Calculated properties

chalcopyrite InAgTe2 / DFT-r2SCAN / unit cell dimension a: 6.515 angstrom / lattice parameter c: 12.84 angstrom / ρ: 5.825 g/cm3 / average nearest-neighbor distance: 2.801 angstrom / smallest separation between any silver atom and another atom: 2.794 angstrom [expt.: a = 6.42, c = 12.59 Å (chalcopyrite, 298 K), density 6.12 g/cm³ (chalcopyrite, X-ray)]